DFT results

With r²SCAN, we obtain for an unsupported 1.18-nm-thick nanosheet with (111) faces, made of Mo [No. 229] (slab of 13 atomic layers, ordered F adlayer (5.8 atoms/nm²) on the top surface) (remark: not checked against measurements) an adsorption energy per F atom relative to ½ F₂ (negative = bound, no ZPE) of -4.45 eV.

With RPBE on rescaled r²SCAN geometries, we obtain for an unsupported 0.75-nm-thick nanosheet with (101) faces, made of intermetallic CuAl₂ [No. 140] (12 atomic layers, Al termination top and bottom, bulk-truncated d12(Al–Cu) = 0.34 Å, ordered F adatoms (4.3 nm⁻²) on the top face only) (remark: not checked against measurements) an adsorption energy per F atom relative to ½ F₂ (negative = bound, no ZPE) of -3.99 eV.

Calculations on an unsupported 1.17-nm-thick nanosheet with (110) faces, made of Nb [No. 229] (slab of 5 atomic layers, ordered F adlayer (6.4 atoms/nm²) on the top surface) with PBEsol on rescaled r²SCAN geometries (remark: not checked against measurements) yield an adsorption energy per F atom relative to ½ F₂ (negative = bound, no ZPE) of -4.61 eV.